* 4H-SiC (space group P63mc), Mg on Si's site next to a vacancy of Si, on the quasi-cubic site of Si and the quasi-cubic site of Si, net spin 0 μB at charge 0 and 1 μB at charge -1, in a metastable form at charge -1: HSE06 (remark: the same atoms are lower as another defect; the spin is unsure; may be a broken-symmetry spin state) (0/−) thermodynamic transition level above the valence band edge 1.64 eV, (0/−) thermodynamic transition level below the conduction band edge 1.50 eV
* rutile germanium(IV) oxide (space group No. 136), vanadium replacing Ge, net spin 0 μB at charge +1 and 1 μB at charge 0: HISS (remark: this method missed its lab check) (+/0) thermodynamic transition level above the valence band edge 0.82 eV, (+/0) thermodynamic transition level below the conduction band edge 4.22 eV
* CuAu-I ordered In0.5Ga0.5As (space group No. 115), Nb(Ga) center, an ordered alloy, in its lowest form at each charge: r2SCAN (remark: not checked against measurements) (+/0) thermodynamic transition level above the valence band edge 0.30 eV, shift per unit pressure of the (+1/0) defect level measured from the valence band edge, E_T − E_V -5 meV/GPa, rate of change with pressure of E_C − E_T for the (+1/0) level 101 meV/GPa
* (OH2)_S in free-standing monolayer 2H-MoS2: rev-vdW-DF2 (remark: the same atoms are lower as another defect; such values missed their lab check) (0/−) thermodynamic transition level above the valence band edge 2.08 eV, (0/−) thermodynamic transition level below the conduction band edge -0.35 eV, ε(0/-1) vs. vacuum -4.08 eV